DFT results

HSE06+D3(BJ) predicts that a neutral Te vacancy (site 2 of 2) in Pt3S2Se2Te2 (Cm) (36-atom cell) has an average DOS within approximately ±0.4 eV of the Fermi level of 0.200 states/eV per atom.

DFT-HSE06 gives MgCuInTe3 (Cm, no. 8) a lattice parameter along the a axis of 14.83 Å, a lattice parameter b of 4.476 Å, a cell length c of 6.309 Å, a calculated density of 5.130 g/cc, an average distance from each atom to its closest neighbor of 2.670 Å and a β (conventional cell) of 115.2 deg.

PBEsol+DMFT gives PtNiSb4 (P2/m, no. 10) a largest local d moment surviving at long times in the paramagnet of 0.051 μB, a largest instantaneous d-electron local moment of 0.987 μB and a quasiparticle mass renormalisation of 1.063.

EAM (force field) predicts that Pt2AuAg8(001) (C2/m, no. 12) (18.3 Å slab) has a surface energy of 1.72 J m-2.

PET-MAD-S 1.6 (machine-learned potential) predicts that the point defect Cd_Ge in chalcopyrite MgGeP2 (1 in every 8 substituted) has a substitutional energy of 1.55 eV.

DFT-HSE06 gives the point defect Ir_Cd in CdCN2 (R-3m, no. 166) (1 in every 8 substituted) a computed largest gap near EF of 2.531 eV and a computed HOMO-LUMO energy gap ΔEHL of 0.000 eV.

DFT (LDA) gives the point defect Mn_Zn (site 3 of 4) in Cd3Zn4O7 (Cm, no. 8) (1 in every 12 substituted) (remark: doubtful: it includes the strain energy of another functional's geometry) a substitutional energy of 0.16 eV.

r2SCAN+D3(BJ)-ATM gives the (001) surface of Ti2Rh (I4/mmm) (19.4 Å film) an average DOS within approximately ±0.2 eV of the Fermi level of 0.957 states/eV per atom.